First-principles data

[transition-state theory on HSE06-D3(BJ)//r2SCAN+rVV10] amorphous SiO2 with a surface OH concentration of 4.1 × 10¹⁴ cm⁻², etch step (*O)2Si(OH)2 + HCOOH(g) → (*O)Si(OCHO)(OH)2 + *OH (HCOOH breaking the Si-O back bond; once the site has reacted with 1 H2O), Si center with Si-O distances of 1.61, 1.63, 1.63 and 1.63 Å before reaction, 1.63 Å bond cleaved, 1.45 nm² simulation cell (remark: r2SCAN+rVV10 missed its lab check on barriers; one patch of a glass that a learned potential made; one site of one small amorphous model; the surface is metastable, as it has a lower form): log10 reaction rate (s⁻¹ per free site, from gas, 1 Torr, 250 °C) = -5.6, log10 reaction rate (s⁻¹ per free site, from gas, 1 Torr, 600 °C) = -3.0, log10 k (k in s⁻¹, reaction from the adsorbed state, 25 °C) = -12.2, log10 k (k in s⁻¹, reaction from the adsorbed state, 250 °C) = -1.7, log10 k (k in s⁻¹, reaction from the adsorbed state, 600 °C) = 3.8
[transition-state theory on HSE06-D3(BJ)//r2SCAN+rVV10 with a ωB97M-V cluster correction] Cl-covered Si(001)-2×1 with rebonded SB steps, reaction Ge2H6(g) + Cl* → GeH3* + GeH3Cl(g) (exchange with a surface group; the two bonds swap partners) at a surface Si atom that is rebonded to a step, 4.73 nm² cell (remark: not checked against measurements): base-10 logarithm of the per-site rate (s⁻¹, per free site) of barrier crossing from the gas at 1 Torr and 400 °C = -13.2, base-10 logarithm of the per-site rate (s⁻¹, per free site) of barrier crossing from the gas at 1 Torr and 600 °C = -9.8, base-10 logarithm of the per-site rate (s⁻¹, per free site) of barrier crossing from the gas at 1 Torr and 800 °C = -7.6, base-10 logarithm of the per-site rate (s⁻¹, per free site) of barrier crossing from the gas at 1 Torr and 1000 °C = -6.0, log10 of the surface reaction rate constant in s⁻¹, starting from the adsorbed state, at 400 °C = -5.0, log10 of the surface reaction rate constant in s⁻¹, starting from the adsorbed state, at 600 °C = -1.1